Within LAK ΔSCF on r2SCAN geometries, an O atom (of a hydroxyl; neighbours In at 2.20 Å (which has 5 O), In at 2.24 Å (6 O), In at 2.35 Å (6 O); H at 0.990 Å; 0.99 Å from the defect) at interstitial H (charge -1; as a hydroxyl; nearest metals In at 2.6 Å, In at 2.7 Å, In at 2.8 Å, In at 2.9 Å and In at 3.0 Å) in amorphous In2O3 (remark: a learned potential made the glass; metals trap two of the electrons, and in HSE06 such forms are almost never as stable as charge +1; includes a lasting rearrangement of the glass; without the cell's charged background, about 0.2 eV higher per unit of positive charge) is found to have a ΔBE(O 1s) relative to the O mean in the defect-free film of 1.60 eV. An O atom (bonded to 2 Si at 1.61 Å with an angle of 149°; 3.2 Å from the defect's centre; 0.8 Å into the amorphous SiO2 from the interface) at a Si dangling bond (backed by two Si and one Ge, a model of the Pb1 centre) (charge 0; spin moment 1 μB; 1.0 Å into the Si0.75Ge0.25 from the interface) in a stack of SiO₂ on strained Si₀.₇₅Ge₀.₂₅(001) lattice-matched in plane to Si was studied in PBEsol ΔSCF on HSE06 geometries (remark: atoms' shifts narrowly missed their lab check; one small model of the interface; the alloy is an ordered stand-in; the mean of any spin-split line), where its O 1s binding energy shift relative to the average inside the defect-free amorphous SiO₂ equals -0.71 eV. An O atom (neighbours Zn at 1.93 Å (which has 4 O), Zn at 1.95 Å (3 O), In at 2.06 Å (4 O); 3.0 Å from the defect) at an O vacancy holding one H (charge -1; as H on metal; the missing O was bonded to 1 In, 1 Ga and 1 Zn; nearest metals Ga at 1.8 Å, Zn at 2.1 Å, In at 2.7 Å, In at 3.0 Å and Zn at 3.0 Å) in amorphous In-Ga-Zn oxide (In:Ga:Zn = 5:1:6) was studied in LAK ΔSCF on r2SCAN geometries (remark: not checked against measurements; a learned potential made the glass; it may ionize in a larger cell; metals trap two of the electrons, and in HSE06 such forms are almost never as stable as charge +1; includes a lasting rearrangement of the glass; without the cell's charged background, about 0.2 eV higher per unit of positive charge), where its ΔBE(O 1s) relative to the O mean in the defect-free film equals 0.16 eV. An O atom (bonded to 2 Ge at 1.74 to 1.79 Å with an angle of 132°; 0.1 Å into the amorphous GeO2 from the interface) in a stack of GeO₂ on (110)-oriented Ge was studied in r2SCAN ΔSCF on HSE06 geometries (remark: atoms' shifts narrowly missed their lab check; one small model of the interface), where its ΔBE(O 1s) vs. the amorphous GeO₂ interior mean equals -0.79 eV. An O atom (bonded to C, and to Zn of the surface) of intact adsorbed CoCp(CO)2 on bare a-InGaZnO₄ (coverage 0.86 per nm²) was studied in HSE06 ΔSCF on r2SCAN+rVV10 geometries (remark: not checked against measurements; one small patch, and a learned potential made the glass; a bond of the surface opens), where its core-level O 1s binding-energy shift (relative to O bonded to C in gaseous CoCp(CO)2) equals -1.81 eV. An O atom (bonded to 2 Si at 1.65 to 1.69 Å with an angle of 153°; 2.8 Å from the defect's centre; 1.0 Å into the amorphous SiO2 from the Si/SiO2 interface at the channel's upper face) at a Si dangling bond (backed by three Si) (charge +1; 1.3 Å into the Si from the Si/SiO2 interface at the channel's upper face) in a stack of HfO₂/SiO₂:N/Si(001) was studied in HSE06 ΔSCF (remark: atoms' shifts narrowly missed their lab check; one small model of the interface), where its O 1s core-level shift relative to the same atom in the defect-free structure equals 0.38 eV. An O atom (bonded to 2 Si at 1.58 to 1.60 Å with an angle of 149°; 4.6 Å into the amorphous Si2N2O from the interface) in a stack of Si₂N₂O on (001)-oriented Si was studied in r2SCAN ΔSCF on HSE06 geometries (remark: atoms' shifts narrowly missed their lab check; one small model of the interface), where its ΔBE(O 1s) vs. the amorphous Si₂N₂O interior mean equals -0.08 eV. Within r2SCAN ΔSCF on r2SCAN+rVV10 geometries, an O atom (in C4H11OSi; bonded to C and Si; accepting an H bond from O) of the adsorbed product of the step O-H* + SiMe3(OEt) → O-SiMe2(OEt)* + CH4 on amorphous SiO2 with 4.1 OH per nm² (coverage 0.69 per nm²) (remark: not checked against measurements; one small patch, and a learned potential made the glass; the surface is metastable, as it has a lower form; the product may have lower forms) is found to have a core-level O 1s binding-energy shift (relative to O bonded to C and Si in gaseous SiMe3(OEt)) of 0.61 eV, an initial-state part of the O 1s shift (relative to O bonded to C and Si in gaseous SiMe3(OEt)) of 1.37 eV and a final-state (screening) part of the O 1s shift (relative to O bonded to C and Si in gaseous SiMe3(OEt)) of -0.76 eV. An O atom (bonded to H and C, and to Hf of the surface; donating an H bond to F) of intact adsorbed MeOH on fluorinated (1̄11) surface of monoclinic HfO₂ with 18.3 F atoms per nm² (coverage 0.76 per nm²) was studied in r2SCAN ΔSCF on r2SCAN+rVV10 geometries (remark: not checked against measurements; the surface is metastable, as it has a lower form; a bond of the surface opens), where its O 1s core-electron binding energy shift (ΔCEBE) relative to O bonded to H and C in an isolated methanol molecule equals 0.97 eV, its initial-state part of the O 1s shift (relative to O bonded to H and C in gaseous MeOH) equals 2.95 eV and its final-state (screening) part of the O 1s shift (relative to O bonded to H and C in gaseous MeOH) equals -1.98 eV. Within LAK ΔSCF on r2SCAN geometries, an O atom (neighbours Zn at 1.86 Å (which has 3 O), Zn at 2.03 Å (5 O), In at 2.18 Å (6 O), In at 2.22 Å (6 O); 3.01 Å from the defect) at an O vacancy holding one H (charge +1; as H on metal; the missing O was bonded to 1 Ga and 2 Zn; nearest metals Ga at 1.9 Å, Zn at 2.0 Å, Zn at 2.3 Å, In at 3.0 Å and Ga at 3.4 Å) in amorphous indium gallium zinc oxide with an atomic ratio of In:Ga:Zn = 5:1:3 (remark: not checked against measurements; a learned potential made the glass; without the cell's charged background, about 0.2 eV higher per unit of positive charge) is found to have a ΔBE(O 1s) relative to the O mean in the defect-free film of 0.30 eV. An O atom (bonded to 2 Si at 1.62 Å with an angle of 152°; 2.0 Å from the defect's centre; 0.1 Å into the amorphous SiO2 from the interface) at a Si dangling bond (backed by two Si and one O) with added F (charge 0; 0.2 Å into the Si from the interface) in a stack of SiO2 on Si(001) (model 3) was studied in PBEsol ΔSCF on HSE06 geometries (remark: atoms' shifts narrowly missed their lab check; one small model of the interface), where its O 1s binding energy shift relative to the average inside the defect-free amorphous SiO₂ equals -0.81 eV, its oxygen 1s chemical shift excluding final-state screening, referred to the average photoemission line inside the amorphous SiO₂ film without the defect equals 0.10 eV and its O 1s final-state shift, referenced to the mean peak position in the interior of the pristine amorphous SiO₂ equals -0.91 eV. Within RPBE ΔSCF on r2SCAN+rVV10 geometries, an O atom (bonded to C and Al, and to Ir of the surface) of intact adsorbed AlMe2(OiPr) on clean Ir(111) surface (coverage 0.98 per nm²) (remark: not checked against measurements; partly dissociated, with a bond stretched by over 18%) is found to have a core-level O 1s binding-energy shift (relative to O bonded to C and Al in gaseous AlMe2(OiPr), after adding the adsorbate-free surface's work function) of -0.30 eV. Within HSE06 ΔSCF on r2SCAN geometries, the O atom (of those within 4 Å) whose 1s level changes most at interstitial H (charge -1) in amorphous indium gallium zinc oxide with an atomic ratio of In:Ga:Zn = 3:2:1 (remark: not checked against measurements; a learned potential made the glass; without the cell's charged background, about 0.2 eV higher per unit of positive charge; some sites aren't minima in HSE06; some sites include a lasting rearrangement of the glass; most sites probably have a lower form) is found to have an O 1s ⟨ΔE_b⟩ over 7 sites (zero at the mean O binding energy of the film without defects) of -0.15 eV, an O 1s core-level binding energy shift relative to the O average in the defect-free film (minimum over 7 sites) of -0.88 eV and an O 1s binding energy minus its mean over O atoms in the defect-free film, highest of 7 sites of 0.79 eV. Within LAK ΔSCF on r2SCAN geometries, an O atom (neighbours Ga at 1.81 Å (which has 4 O), Zn at 1.88 Å (4 O), Zn at 1.91 Å (4 O); 2.96 Å from the defect) at an O vacancy (charge +2; the missing O was bonded to 1 Ga and 3 Zn; nearest metals Zn at 2.0 Å, Zn at 2.5 Å, Zn at 2.7 Å, Ga at 2.8 Å and Ga at 3.1 Å) in amorphous indium gallium zinc oxide with an atomic ratio of In:Ga:Zn = 1:3:6 (remark: not checked against measurements; a learned potential made the glass; includes a lasting rearrangement of the glass; without the cell's charged background, about 0.2 eV higher per unit of positive charge) is found to have a ΔBE(O 1s) relative to the O mean in the defect-free film of -0.41 eV. Within PBEsol ΔSCF on HSE06 geometries, an O atom (bonded to 3 Al at 1.80 to 1.94 Å; 2.4 Å from the defect's centre; 2.7 Å into the amorphous Al2O3 from the interface) at an O vacancy (charge 0; 3.1 Å into the amorphous Al2O3 from the interface) in a stack of non-crystalline ZrO₂ layer over a non-crystalline Al₂O₃ underlayer (remark: atoms' shifts narrowly missed their lab check; one small model of the interface; includes a wider rearrangement of the stack) is found to have an O 1s core-level shift relative to the same atom in the defect-free structure of -0.09 eV, an initial-state O 1s binding energy shift relative to the same atom in the defect-free structure of 0.16 eV and a screening part of the defect-induced O 1s core-level shift (same atom, with vs. without the defect) of -0.25 eV. The O–vacancy pair in diamond (C) (charge +2, atom: O with 3 C at 1.55 to 1.56 Å, part of the defect) was studied in r2SCAN ΔSCF (remark: such values missed their lab check), where its O 1s core-level binding energy shift relative to interstitial O in charge state 0 equals 3.87 eV, its initial-state contribution to the O 1s core-level shift relative to interstitial O in charge state 0 equals 5.32 eV and its final-state relaxation contribution to the O 1s BE shift (reference: O interstitial at charge 0) equals -1.45 eV. An O atom (bonded to 2 Si at 1.64 to 1.65 Å with an angle of 130°; 2.8 Å from the defect's centre; 0.8 Å into the amorphous SiO2 from the interface at the Si face (0001) of 4H-SiC) at a C dangling bond (backed by three C, a C on a Si site of the top layer) with added OH (charge 0; 0.2 Å into the amorphous SiO2 from the interface at the Si face (0001) of 4H-SiC) in a stack of model 4 of the polar SiO₂/4H-SiC interfaces was studied in PBEsol ΔSCF on HSE06 geometries (remark: atoms' shifts narrowly missed their lab check; one small model of the interface), where its O 1s binding energy shift relative to the average inside the defect-free amorphous SiO₂ equals -0.74 eV, its oxygen 1s chemical shift excluding final-state screening, referred to the average photoemission line inside the amorphous SiO₂ film without the defect equals -0.03 eV and its O 1s final-state shift, referenced to the mean peak position in the interior of the pristine amorphous SiO₂ equals -0.71 eV. An O atom (neighbours Zn at 1.93 Å (which has 3 O), Zn at 2.02 Å (4 O), In at 2.17 Å (4 O), In at 2.18 Å (5 O); 2.6 Å from the defect) at an O vacancy holding one H (charge +1; as H on metal; the missing O was bonded to 2 In and 1 Zn; nearest metals In at 2.0 Å, Zn at 2.1 Å, In at 2.1 Å, Ga at 3.5 Å and In at 3.5 Å) in amorphous indium gallium zinc oxide with an atomic ratio of In:Ga:Zn = 4:2:3 was studied in HSE06 ΔSCF on r2SCAN geometries (remark: not checked against measurements; a learned potential made the glass; without the cell's charged background, about 0.2 eV higher per unit of positive charge), where its ΔBE(O 1s) relative to the O mean in the defect-free film equals 0.63 eV. Within LAK ΔSCF on r2SCAN geometries, an O atom (neighbours Ga at 1.91 Å (which has 5 O), Ga at 1.92 Å (5 O), In at 2.13 Å (5 O); H at 2.28 Å; 2.28 Å from the defect) at interstitial H (charge -1; as H on metal; nearest metals In at 1.7 Å, Ga at 2.3 Å, In at 3.0 Å, Ga at 3.2 Å and Ga at 3.2 Å) in amorphous oxide of In and Ga in the atomic ratio 3:1 (remark: not checked against measurements; a learned potential made the glass; the structure isn't a minimum in HSE06; usually not the lowest form at this charge; includes a lasting rearrangement of the glass; without the cell's charged background, about 0.2 eV higher per unit of positive charge) is found to have a ΔBE(O 1s) relative to the O mean in the defect-free film of 0.32 eV. Within LAK ΔSCF on r2SCAN geometries, an O atom (bonded to 3 Hf at 1.96 to 2.22 Å; 3.6 Å into the monoclinic HfO2(001) from the electrode's outer plane) in a stack of m-phase HfO₂(001) contacted on both sides by TaN(001) (remark: atoms' shifts narrowly missed their lab check; one small model of the interface; the stack has a lower, rebuilt form; the shift's zero is unsure by a few tenths of an eV) is found to have an O 1s CLS vs. mean BE in m-HfO₂(001) at 3–5.5 Å from the metal of 0.33 eV. An O atom (bonded to 1 Al at 1.76 Å and 2 In at 2.10 to 2.23 Å; 0.1 Å into the amorphous Al2O3 from the interface) in a stack of Al₂O₃/In-terminated InAs(001) was studied in PBEsol ΔSCF on HSE06 geometries (remark: atoms' shifts narrowly missed their lab check; one small model of the interface), where its ΔBE(O 1s) vs. the amorphous Al₂O₃ interior mean equals -0.92 eV, its initial-state contribution to the O 1s core-level shift relative to the mean line inside the amorphous Al₂O₃ equals 0.41 eV and its core-hole screening contribution to the O 1s shift with respect to the average line in the interior of the amorphous Al₂O₃ equals -1.33 eV. An O atom (neighbours Ga at 1.79 Å (which has 4 O), In at 2.16 Å (5 O), In at 2.21 Å (5 O)) in amorphous In-Ga-Zn oxide (In:Ga:Zn = 2:2:1) (defect-free, quenched sample 5) was studied in HSE06 ΔSCF on r2SCAN geometries (remark: not checked against measurements; a learned potential made the glass), where its ΔBE(O 1s) relative to the O mean in the defect-free film equals 0.02 eV. Within r2SCAN ΔSCF on r2SCAN+rVV10 geometries, an O atom (bonded to H and C, and to Zr of the surface; donating an H bond to O) of intact adsorbed MeOH on bare monoclinic ZrO2(-111) (coverage 0.75 per nm²) (remark: not checked against measurements) is found to have an O 1s core-electron binding energy shift (ΔCEBE) relative to O bonded to H and C in an isolated methanol molecule of -1.31 eV, an initial-state part of the O 1s shift (relative to O bonded to H and C in gaseous MeOH) of 1.09 eV and a final-state (screening) part of the O 1s shift (relative to O bonded to H and C in gaseous MeOH) of -2.40 eV. Within r2SCAN ΔSCF on HSE06 geometries, an O atom (bonded to 3 Hf at 2.04 to 2.10 Å; 5.9 Å into the amorphous HfO2 from the interface) in a stack of non-crystalline La₂O₃ layer over a non-crystalline HfO₂ underlayer (remark: atoms' shifts narrowly missed their lab check; one small model of the interface; includes this model's interface dipole) is found to have a ΔBE(O 1s) vs. the amorphous La₂O₃ interior mean of 1.38 eV.